AlInAs$_{2}$(001) [zincblende (100)]/magnesium germanium phosphide (001) interface by r2SCAN+rVV10 with dielectric-dependent hybrid r2SCAN band edges (remark: not checked against measurements) => conduction band offset of AlInAs$_{2}$ with respect to MgGeP$_{2}$ -0.14 eV
bismuth oxide (11$\bar{1}$)/tetragonal zirconia(101) interface by r2SCAN+rVV10 with HSE06 band edges (remark: this method missed its lab check) => conduction band offset of Bi$_{2}$O$_{3}$ with respect to ZrO$_{2}$ -1.30 eV
P-3m1 La2O2S(0001) on Fm-3m PbS(111) by r2SCAN+rVV10 with HSE06 band edges (remark: this method missed its lab check) => conduction band offset of La$_{2}$O$_{2}$S with respect to PbS 2.23 eV
calcium molybdate (001)/Bi$_{2}$GeTe$_{4}$(0001) interface by r2SCAN+rVV10 with HSE06 band edges (remark: this method missed its lab check) => conduction band offset of CaMoO$_{4}$ with respect to Bi$_{2}$GeTe$_{4}$ 1.60 eV